First-principles data

EAM (force field) gives L10 NiFe (P4/mmm) (+1.12% shear strain between [100] and [001]) an energy difference ΔE with respect to the unstrained lattice of 1.337 meV atom⁻¹ and a shear stress τ of 3.701 GPa.

MACE-MPA-0 (machine-learned potential) predicts that orthorhombic MnCoNi2 (Pmmm, no. 47) (-0.75% biaxial strain in the (001) plane) has an energy difference ΔE with respect to the unstrained lattice of 1.561 meV atom⁻¹ and a direction-averaged in-plane stress σ_ip (positive for tension) of -2.919 GPa.

HSE06 gives orthorhombic TaWMo4CuIr (Pmm2, no. 25) (+3% biaxial strain in the (010) plane, other dimensions held) an energy difference ΔE with respect to the unstrained lattice of 49.77 meV atom⁻¹ and a direction-averaged in-plane stress σ_ip (positive for tension) of 15.84 GPa.

GGA-PBEsol gives Zr4N3 (R3m) (+1.6% biaxial strain in the (0001) plane, other dimensions held) an energy difference ΔE with respect to the unstrained lattice of 9.899 meV atom⁻¹ and a direction-averaged in-plane stress σ_ip (positive for tension) of 7.139 GPa.

PET-MAD-S 1.6 (machine-learned potential) gives orthorhombic Ti2Mo2CN (Imm2, no. 44) (-4.5% biaxial strain in the (100) plane) an energy difference ΔE with respect to the unstrained lattice of 67.36 meV atom⁻¹ and a direction-averaged in-plane stress σ_ip (positive for tension) of -21.08 GPa.

optB88-vdW predicts that trigonal BaTiSe3 (P3m1, no. 156) (+4.5% shear strain between [0001] and [11-20]) has an energy difference ΔE with respect to the unstrained lattice of 4.914 meV atom⁻¹ and a shear stress τ of 1.266 GPa.

PET-MAD-S 1.6 (machine-learned potential) gives WC-type MoP (-2% biaxial strain in the (11-20) plane) an energy difference ΔE with respect to the unstrained lattice of 16.72 meV atom⁻¹ and a direction-averaged in-plane stress σ_ip (positive for tension) of -9.765 GPa.

PET-MAD-S 1.6 (machine-learned potential) predicts that hexagonal TiWAlC (P-6m2, no. 187) (-0.5% uniaxial strain along [1-100]) has an energy difference ΔE with respect to the unstrained lattice of 0.313 meV atom⁻¹ and a uniaxial stress (tension positive) of -1.450 GPa.